## the gas-phase insertion ReCl5 + SiF2 → Re(SiClF2)Cl4
ωB97X-D3(BJ) results
Re-Cl distance (broken bond, in the product): 3.67 Å
Re-Cl Mayer bond order (broken bond, in the product): 0.04
Re-Si distance (new bond in the product): 2.42 Å
Re-Si Mayer bond order (new bond in the product): 1.00
Si-Cl distance (new bond in the product): 2.01 Å
Si-Cl Mayer bond order (new bond in the product): 1.25

## ligand redistribution ReCl5(g) + SiH2Cl2(g) → ReHCl4(g) + SiHCl3(g)
ωB97X-D3(BJ) results
Re-Cl distance (reacting bond in the first reactant): 2.29 Å
Re-Cl Mayer bond order (reacting bond in the first reactant): 1.04
Hirshfeld charge on the Re in the first reactant: 0.46 e
Si-H distance (reacting bond in the second reactant): 1.47 Å
Si-H Mayer bond order (reacting bond in the second reactant): 0.94
Hirshfeld charge on the Si in the second reactant: 0.35 e